With HSE, we obtain for Ag2BeGeTe3S (P1, No. 1) (in the BeAg2SnTe3S lattice) a strong-absorption onset (α = 10 μm⁻¹) of 1.984 eV, a reflectance at 589 nm of 36.02 %, a real refractive index (589 nm) of 3.732, an extinction coefficient at 589 nm of 0.969, a real refractive index (193 nm) of 2.053 and an extinction coefficient at 193 nm of 1.907. Calculations on BaSrSb (I4/mmm, No. 139) (in the SrCaSb lattice) with GGA-PBEsol yield a calculated energy band gap of 0.00 eV. With SOGGA11, we obtain for Ga2Cu3Pt2 (R3m, No. 160) (in the Pt2Cu3Al2 lattice) a calculated energy band gap of 0.00 eV. With HISS, we obtain for Pt2RhIr3 (P3m1, No. 156) a density of states within about 0.2 eV of the Fermi energy of 1.009 states/eV per atom.